{"compound": "chromium(III) tantalate", "space_group": "Cmmm, orthorhombic", "system": "neutral Cr antisite on the Ta site (Cr_Ta), under -3% of biaxial strain in the (001) plane ({001} on the underlying tetragonal axes), 24-atom cell", "method": "DFT-PBE", "net spin moment of the cell [μB]": 13, "largest spin moment on one atom [μB]": 2.553}
{"compound": "H2CuSO5", "space_group": "P-1, triclinic", "system": "substitutional N on the O site (N_O) (site 2 of 5), 5% N", "method": "PBE+D3(BJ)", "remark": "doubtful", "net spin moment of the cell [μB]": 3.001, "largest spin moment on one atom [μB]": 0.635}
{"compound": "ordered SnS0.5Se1.5", "space_group": "P-3m1, trigonal", "system": "substitutional Nb on the Sn site (Nb_Sn) (next to 6 Se), 25% Nb", "method": "DFT-r2SCAN", "remark": "doubtful: the moment doesn't fit the electron count, so bands are partly filled on this k-mesh", "net spin moment of the cell [μB]": 0.657, "largest spin moment on one atom [μB]": 0.519}
{"compound": "MgCdZnO3", "space_group": "P1, triclinic", "system": "substitutional N on the O site (N_O) (next to 1 Cd and 3 Mg), 1 in 12", "method": "DFT-PBE", "net spin moment of the cell [μB]": 1, "largest spin moment on one atom [μB]": 0.584}
{"compound": "In3GaTe2Se2", "space_group": "P3m1, trigonal", "system": "substitutional Cd on the In site (Cd_In) (next to 1 In and 3 Te), 1 in 12", "method": "PBE+D4", "remark": "doubtful", "net spin moment of the cell [μB]": 0.339, "largest spin moment on one atom [μB]": 0.013}
{"compound": "PbCdI4", "space_group": "R-3m, rhombohedral", "system": "substitutional Al on the Pb site (Al_Pb), 1 in 4", "method": "vdW-DF", "remark": "doubtful", "net spin moment of the cell [μB]": 1, "largest spin moment on one atom [μB]": 0.385}
{"compound": "GaAlP2", "space_group": "P-4m2", "system": "neutral Ga vacancy, 32-atom cell", "method": "DFT-r2SCAN", "remark": "doubtful", "net spin moment of the cell [μB]": 2.997, "largest spin moment on one atom [μB]": 0.280}
{"compound": "ordered Sn0.2Si0.8C", "space_group": "P3m1, trigonal", "system": "neutral interstitial C (C_i), 30-atom cell", "method": "RPBE", "net spin moment of the cell [μB]": 2, "largest spin moment on one atom [μB]": 0.242}